Simulation summary

- Zr2Ti3CrN6 (P-1, no. 2), Pb_Zr, 1 in 4: GAM density of states within about 0.4 eV of the Fermi level 0.442 states/eV per atom, spin polarisation near the Fermi level 2.04 %, net spin moment of the cell 4.255 μB, largest spin moment on one atom 2.704 μB
- alpha-niobium(IV) oxide (I41/a, no. 88), neutral Vac_O (site 4 of 4), 48-atom cell, O-rich: r²SCAN+D3(BJ)-ATM formation energy 6.20 eV
- Ag4Hg2SiGeS8 (Pm, no. 6): r²SCAN+rVV10 (remark: doubtful: it includes the strain energy of another functional's geometry) formation energy -0.39 eV per atom
- CaNi4Sb2 (P42/mnm, no. 136), neutral Vac_Ni, 28-atom cell: r2SCAN density of states within about 0.4 eV of the Fermi level 0.850 states/eV per atom
- hexalithium uranate (R-3m, no. 166), N_O, 1 in 24: PBEsol net spin moment of the cell 1 μB, largest spin moment on one atom 0.360 μB
- BaPt2Ga2 (P4/nmm, no. 129): r²SCAN+D3(BJ)+SOC volume 20.6 Å³ per atom
- Pb4AsI5 (P-1), neutral Pb-on-I antisite (site 1 of 3), 30-atom cell: MS-PBEl (remark: doubtful: the moment doesn't fit the electron count, so bands are partly filled on this k-mesh) computed gap between filled and empty levels 0.000 eV
- Mg4In5Ga (P-1), (100) surface, 10.2 Å film: PBEsol surface energy 0.66 J/m²
- hexagonal ZrPt3: r2SCAN formation energy -1.12 eV per atom [expt.: formation enthalpy = -552 kJ/mol (298 K)]
- Cd4FeOSe4 (I-4): PBEsol+DMFT computed band gap 0.65 eV
- V4Pd4Ag3Au (C2, no. 5): r2SCAN (remark: doubtful: it includes the strain energy of another functional's geometry) formation energy -0.04 eV per atom
- In5Ga2P4As3 (Cm, no. 8): r2SCAN lattice constant a 7.179 Å, lattice constant b 4.145 Å, lattice constant c 23.93 Å
- Cd5HgS6 (P2, no. 3), N_S (next to 4 Cd), 1 in 12: r2SCAN lattice constant a 5.803 Å, lattice constant b 5.801 Å, lattice constant c 9.253 Å, mean distance from the doped site to its 4 nearest neighbours 2.188 Å, change in volume per atom -3.859 %
- Li3TaSSe3 (R3m), neutral F interstitial, 32-atom cell, from the pure elements: r2SCAN formation energy -2.08 eV
- Ba2ZnO3 (C2/c, no. 15), As_O (site 1 of 4), 1 in 12: rMGGAC (remark: doubtful: the moment doesn't fit the electron count, so bands are partly filled on this k-mesh) net spin moment of the cell 0.506 μB, largest spin moment on one atom 0.180 μB
- (100) CuSn2GaO4 surface (C2/m, no. 12), 16.9 Å film: r²SCAN+D3(BJ)-ATM surface energy 0.41 J/m²
- In5GaN4As2 (P1): HSE06 density of states within about 0.4 eV of the Fermi level 0.050 states/eV per atom
- (10-10) Zr3PdAu2Zn3 surface (P-62m, no. 189), 12.9 Å film: PBEsol density of states within about 0.2 eV of the Fermi level 0.868 states/eV per atom
- MgCd4Zn2Te7 (Imm2, no. 44), neutral Mg_Zn (site 1 of 2), 28-atom cell: HSE06 mean outward shift of the defect site's first shell of neighbours 0.096 Å, largest shift of a host atom 0.098 Å
- BaCaRu3O10 (Cm): SevenNet-0 (machine-learned potential) volume 14.1 Å³ per atom
- Ti2Pt2NiCuZn2 (P-4m2, no. 115), neutral Vac_Ni, 32-atom cell, from the pure elements: PBEsol formation energy 0.71 eV
- Sc2Sb, (101)-cut slab, about 7 Å thick, with Cu for the outermost Sc: PBEsol mean distance to the nearest neighbour 2.599 Å, height between the outermost atoms 4.006 Å, distance from a replaced site to the nearest atom of the rest of the film 2.572 Å
- (100) YCu2Ga2 surface (P4/nmm, no. 129), 4.0 Å film: PBEsol work function 4.20 eV
- Zr2NbCN2 (I4/mmm, no. 139): r²SCAN-L density of states within about 0.2 eV of the Fermi level 0.313 states/eV per atom